Computed values

Neutral interstitial Sn in Sn2Si4CGe5 (space group P1) (24-atom simulation cell, with respect to the elemental phases) was studied in PBE, where its formation energy equals 2.4 eV.

Within PBE, a neutral interstitial Li atom in Ge5Si (space group P63mc) (Ge-rich limit, 48-atom supercell) is found to have a formation energy of 0.0 eV.

Within MACE-MPA-0 (machine-learned potential), neutral antisite Bi on the Ag sublattice in AgBiSeTe (space group R3m) (28-atom simulation cell, with respect to the elemental phases) is found to have a formation energy of 0.2 eV.

A neutral interstitial H atom in InScYN3 (space group Imm2) (30-atom simulation cell, with respect to the elemental phases) was studied in SCAN (remark: doubtful: it includes the strain energy of another functional's geometry), where its formation energy equals 1.6 eV.

Neutral antisite Si on the Ge sublattice in GeSi2N4 (space group I-42d) (28-atom simulation cell, with respect to the elemental phases) was studied in LDA (remark: doubtful: it includes the strain energy of another functional's geometry), where its formation energy equals -2.0 eV.

A neutral Se vacancy in 2H-MoSe2 (Se-rich limit, 24-atom supercell) was studied in PET-OMat-S+D3(BJ) (machine-learned potential), where its formation energy equals 3.3 eV.

A neutral Si vacancy in inverse Heusler RuMn2Si (space group F-43m) (32-atom simulation cell, with respect to the elemental phases) was studied in PBEsol (remark: doubtful), where its formation energy equals 4.4 eV.

Within PBE, a neutral interstitial Li atom in Sn3Ge3N8 (space group R-3m) (28-atom simulation cell, with respect to the elemental phases) (remark: doubtful: it includes the strain energy of another functional's geometry) is found to have a formation energy of 1.2 eV.

A neutral C vacancy (site 3 of 4) in Si5C4Ge (space group Cm) (30-atom simulation cell, with respect to the elemental phases) was studied in BLYP (remark: doubtful: it includes the strain energy of another functional's geometry), where its formation energy equals 2.6 eV.

Within PET-OMat-S (machine-learned potential), a neutral Cu vacancy (8-fold site) in Cu5Ag3O4 (space group P2/m) (24-atom simulation cell, with respect to the elemental phases) is found to have a formation energy of 0.6 eV.

A neutral Pd vacancy in PdPtSi (space group P31m) (27-atom simulation cell, with respect to the elemental phases) was studied in BLYP (remark: doubtful: it includes the strain energy of another functional's geometry), where its formation energy equals 0.2 eV.

Within PBE+D3, a neutral As vacancy (site 4 of 6) in InGa5As6 (space group P1) (24-atom cell, from the pure elements) (remark: doubtful: it includes the strain energy of another functional's geometry) is found to have a formation energy of 3.0 eV.

Within PET-OMAD-S (machine-learned potential), neutral antisite Ge on the Si sublattice (site 4 of 4) in GeSi4C5 (space group P3m1) (40-atom simulation cell, with respect to the elemental phases) is found to have a formation energy of 1.3 eV.

Within r2SCAN, a neutral interstitial H atom in Zr2Hf3Se10 (space group P-3m1) (45-atom simulation cell, with respect to the elemental phases) (remark: doubtful: it includes the strain energy of another functional's geometry) is found to have a formation energy of 1.3 eV.

Neutral antisite Se on the Te sublattice (site 1 of 2) in Ge7SeTe6 (space group R3) (28-atom simulation cell, with respect to the elemental phases) was studied in r2SCAN, where its formation energy equals -0.2 eV.

A neutral As vacancy in Al2PAs (space group R3m) (biaxially strained by +1.2% in the (0001) plane ({111} in cubic notation), cell of 52 atoms, elemental reference states) was studied in SevenNet-0 (machine-learned potential), where its formation energy equals 3.4 eV.